At the r2SCAN level, CsLiCdSe2 (C2) shows a calculated E_gap of 2.22 eV.
According to rigid-ion Morse (force field), BaSr₂Ti₃O₉ (P4/mmm) (+1% (100) biaxial strain) has a ΔE vs. the undeformed cell of 1.731 meV atom⁻¹ and a mean in-plane stress σ∥ (positive = tensile) of 2.240 GPa.
At the GW (G0W0@r²SCAN) level, GeSiO4 (Cmmm) shows a calculated E_gap of 6.28 eV.
According to mBJ, lithium oxide (Pnma) (+1.5% [001] uniaxial strain, lateral dimensions fixed) (remark: doubtful) has a hole effective mass (harmonic mean over directions) of 1.918 m₀.